With SevenNet-l3i5 (machine-learned potential), we obtain for the chromium molybdenum oxide Cr₂MoO₉ (Cmmm, #65) a lowest q = 0 optical phonon frequency ν_opt (minus sign if imaginary) of -497.4 cm⁻¹.
Calculations on the barium antimonide BaSb₂ (P2₁/m, #11) (uniaxial [001] strain of +1.2%) with PET-MAD-S 1.6 (machine-learned potential) (remark: doubtful: it relaxed to a cell whose proportions differ from the given one's by over 8%) yield a volume per atom of 36.4 Å³ per atom.
With PET-OMAD-S+D3(BJ) (machine-learned potential), we obtain for chalcopyrite CuGaSe2 (I-42d) (+0.5% uniaxial strain along [001]) a lowest q = 0 optical phonon frequency ν_opt (minus sign if imaginary) of 54.76 cm⁻¹.
With DFT-PBE, we obtain for In2GaAlSe6 (P-6m2) (remark: doubtful) a Hill-averaged shear modulus GH of 18.91 GPa, a Hill Young's modulus EH of 51.07 GPa, an elastic modulus C11 of 78.27 GPa, an elastic modulus C12 of 59.79 GPa, an elastic modulus C13 of 32.01 GPa and an elastic modulus C33 of 106.9 GPa.
With DFT-PBE, we obtain for the lead zirconium titanium oxide Pb₂ZrTiO₆ (P4mm, #99) (remark: doubtful) an effective mass of electrons of 0.92 m_e.
With DFT-PBEsol, we obtain for the strontium hafnium ruthenium germanide SrHfRu₂Ge₂ (Pmn2₁, #31) (under uniaxial strain of +2% in the [010] direction, other dimensions fixed) a DOS near EF (about ±0.4 eV) of 0.608 states/eV per atom.
With DFT-PBEsol, we obtain for Cu4In3Sn (Pmm2) (+2% uniaxial strain along [100], other dimensions held) a DOS near EF (about ±0.2 eV) of 0.321 states/eV per atom, a strain energy of 2.213 meV/atom and a tension-positive uniaxial stress of 1.907 GPa.
Calculations on SnSi2O6 (C2) (on the lattice of GeSi2O6) with RPBE yield a calculated minimum direct band gap of 3.609 eV.
With r²SCAN+D3(BJ), we obtain for MoReS2Se2 (P-6m2) (-0.5% uniaxial strain along [1-100]) a DOS near EF (about ±0.2 eV) of 0.369 states/eV per atom.
Calculations on Fe₂PtNi₅ intermetallic (Pmmm, #47) with rev-vdW-DF2 yield a calculated energy band gap of 0.00 eV.
Calculations on inverse spinel Mg₂SnO₄ (Imma, #74) with DFT-PBE yield a volume per atom of 11.9 Å³ per atom.
With DFT (r2SCAN), we obtain for RhCd₂ intermetallic (P4/mmm, #123) (+1.6% isotropic strain within the (001) plane) a DOS near EF (about ±0.2 eV) of 0.368 states/eV per atom and an average Fermi velocity of 7.400 10⁵ m/s.
With SevenNet-0 (machine-learned potential), we obtain for TaZrSe2 (P-6m2) a volume per atom of 22.7 Å³ per atom.
With SevenNet-l3i5 (machine-learned potential), we obtain for Hf2Nb2Si3Ge (Pm) a volume per atom of 16.6 Å³ per atom.
With DFT-PBEsol, we obtain for ordered Sn₀.₁₂₅Si₀.₃₇₅Ge₀.₅ (P4̄3m, #215) (+2% isotropic strain within the (001) plane) (remark: doubtful: the gap is so narrow that the bands may be crossed or inverted) a calculated minimum direct band gap of 0.061 eV.
Calculations on ordered MoSe₁.₅Te₀.₅ (P3m1, #156) with PBE+D3(BJ) yield a lattice parameter a of 3.331 Å, a cell parameter along the c axis of 12.96 Å, a D_calc of 7.416 g/cm^3, a ⟨dNN⟩ of 2.562 Å, a min. Te–1NN distance of 2.703 Å and a longest center-to-vertex distance in the Te coordination polyhedron of 2.703 Å.
Calculations on the magnesium manganese zinc oxide Mg₂Mn₉ZnO₁₆ (C2, #5) with DFT (r2SCAN) yield a magnetic moment per atom of 0.18 μB per atom.
With DFT (r2SCAN), we obtain for Pb₃Se₂Te (P3̄m1, #164) (+1.5% isotropic strain within the (0001) plane) a calculated minimum direct band gap of 0.834 eV.
With WC, we obtain for the bismuth manganese vanadium oxide BiMn₂VO₇ (Cm, #8) a maximum atom-resolved spin moment of 3.525 Bohr magnetons.
With DFT-PBEsol, we obtain for Zn₅S₂Se₂Te (I4mm, #107) a formation energy per atom of -0.41 eV/atom.
With DFT (r2SCAN), we obtain for BeTeO₄ (I4̄, #82) (remark: doubtful) a harmonic mean of the directional hole effective masses of 2.402 m_e.
With hybrid DFT (HSE06), we obtain for BeGeP2 (P3m1) (on the lattice of BeGeAs2) a calculated energy band gap of 0.56 eV.
Calculations on CaFCl (P4/nmm, #129) with HSE06@PBE yield a calculated minimum direct band gap of 7.269 eV.
With SevenNet-l3i5 (machine-learned potential), we obtain for GaAl₅PAs₅ (P3m1, #156) an elastic modulus C44 of 21.97 GPa.
Calculations on ordered Zn₀.₂₅Cd₀.₇₅S (P4̄3m, #215) (P4̄3m-ordered) with DFT-PBE yield a lattice parameter a of 5.808 Å, a D_calc of 4.500 g/cm^3 and a ⟨dNN⟩ of 2.449 Å.
With DFT-PBEsol, we obtain for the titanium phosphide TiP (P6₃/mmc, #194) a lowest q = 0 optical phonon frequency ν_opt (minus sign if imaginary) of 152.1 cm⁻¹.
With WC, we obtain for SrCaAsBr (P4/mmm, #123) a bulk modulus B of 42 GPa.
With MACE-MPA-0 (machine-learned potential), we obtain for the indium gallium aluminum antimonide InGa₃Al₂Sb₆ (P3m1, #156) an elastic modulus C44 of 20.35 GPa, a ν (Hill average) of 0.290, a Vickers hardness HV from an empirical formula of 3.563 GPa, a longitudinal sound velocity vl (polycrystalline) of 4.003 km/s, a transverse elastic wave velocity in the polycrystal of 2.178 km/s and a Debye temperature from elastic constants of 230.7 K.
With HSE06@PBE, we obtain for ZnGeO2 (Cmc21) a calculated minimum direct band gap of 2.960 eV.
With hybrid DFT (HSE06), we obtain for MgCdSn2O4 (P4mm) a calculated energy band gap of 1.72 eV.
With AM05, we obtain for Fe₂Co₂PtNi intermetallic (P4/mmm, #123) a DOS near EF (about ±0.2 eV) of 1.001 states/eV per atom, a spin polarization ratio near the Fermi energy of -68.18 % and a maximum atom-resolved spin moment of 2.760 Bohr magnetons.
With SevenNet-l3i5 (machine-learned potential), we obtain for PtNi₃Ge₂Si₂ (Pm, #6) (+1.5% isotropic strain within the (001) plane) a volume per atom of 13.9 Å³ per atom.